Calculated properties

1. NbMo11Al4 (Amm2), Ga substituting for Al (next to 11 Mo and 1 Nb), 1 in 8: BEEF-vdW DOS near EF (about ±0.4 eV) 0.438 states/eV per atom
2. Zr5Se3S (No. 8): SOGGA11 DOS near EF (about ±0.4 eV) 0.655 states/eV per atom
3. Ga9ZnMg2 (No. 123), Cd-for-Ga substitution (Cd_Ga) (site 3 of 4), 1 of 18 replaced: DFT-PBEsol DOS near EF (about ±0.4 eV) 0.356 states/eV per atom
4. Al2RhRu2Ta (No. 99), neutral Ru vacancy (V_Ru) (site 3 of 4), simulation box of 48 atoms: DFT-r2SCAN DOS near EF (about ±0.4 eV) 0.508 states/eV per atom
5. GaIr2Ca2Si (No. 99): AM05 DOS near EF (about ±0.4 eV) 0.418 states/eV per atom
6. Zr4TaN4 (I4/m): DFT (LDA) DOS near EF (about ±0.4 eV) 0.337 states/eV per atom
7. AgVTiZr3 (No. 139): DFT-PBEsol (remark: doubtful) DOS near EF (about ±0.4 eV) 1.258 states/eV per atom, spin polarisation near the Fermi level -5.48 %, max. atomic spin moment ms 1.171 μ_B
8. Hf2IrAl3 (R-3m): DFT-r2SCAN DOS near EF (about ±0.4 eV) 0.584 states/eV per atom
9. MgNiZn11 (P-1): DFT (LDA) (remark: doubtful: the k-mesh, or the interpolation on it, may be too coarse) DOS near EF (about ±0.4 eV) 0.293 states/eV per atom
10. CaPdAgZn (R3m), Li substituting for Pd, 1 in 8: r2SCAN+SOC DOS near EF (about ±0.4 eV) 0.393 states/eV per atom
11. AlB2-type yttrium diboride (No. 191), F-for-B substitution (F_B), 1 of 36 replaced: DFT-HSE06 DOS near EF (about ±0.4 eV) 0.254 states/eV per atom
12. Sn6AuNi (No. 12), As-for-Sn substitution (As_Sn) (site 3 of 4), 1 of 24 replaced: vdW-DF-C09 DOS near EF (about ±0.4 eV) 0.473 states/eV per atom
13. Sc4GeN3 (No. 194): DFT-r2SCAN DOS near EF (about ±0.4 eV) 0.181 states/eV per atom
14. Rh2YAs2 (No. 129), neutral Y vacancy (V_Y), simulation box of 30 atoms: HSEsol DOS near EF (about ±0.4 eV) 0.446 states/eV per atom
15. Co7B3 (No. 186): BEEF-vdW DOS near EF (about ±0.4 eV) 0.997 states/eV per atom, spin polarisation near the Fermi level -57.40 %, max. atomic spin moment ms 1.227 μ_B
16. Al4Fe2Sc (No. 139): r2SCAN+rVV10 DOS near EF (about ±0.4 eV) 0.512 states/eV per atom, spin polarisation near the Fermi level -14.51 %, max. atomic spin moment ms 2.294 μ_B
17. Ga2Nb5Sb (No. 140), neutral Nb vacancy (V_Nb) (4-fold site), simulation box of 32 atoms: DFT-r2SCAN DOS near EF (about ±0.4 eV) 0.456 states/eV per atom
18. RhRuNbSc (No. 216), neutral Sc-on-Rh antisite (Sc_Rh), simulation box of 32 atoms: DFT-HSE06 DOS near EF (about ±0.4 eV) 0.676 states/eV per atom
19. Al8LaCa3 (No. 160): DFT-r2SCAN DOS near EF (about ±0.4 eV) 0.480 states/eV per atom
20. PtTi3C2 (No. 194), Si-for-C substitution (Si_C), 1 of 16 replaced: TM DOS near EF (about ±0.4 eV) 0.552 states/eV per atom
21. Ni2ZrSc (No. 225), neutral Sc-on-Ni antisite (Sc_Ni), simulation box of 32 atoms: mBEEF DOS near EF (about ±0.4 eV) 0.884 states/eV per atom
22. Cu7Ir (No. 123), neutral Cu vacancy (V_Cu) (site 2 of 4), simulation box of 32 atoms: DFT-r2SCAN DOS near EF (about ±0.4 eV) 0.561 states/eV per atom
23. Ru2LaSrSi2 (No. 99): DFT-PBEsol DOS near EF (about ±0.4 eV) 0.635 states/eV per atom
24. Ba3Au2Zn2P4 (P-3m1), neutral P-on-Au antisite, 33-atom cell: HSE12 DOS near EF (about ±0.4 eV) 0.086 states/eV per atom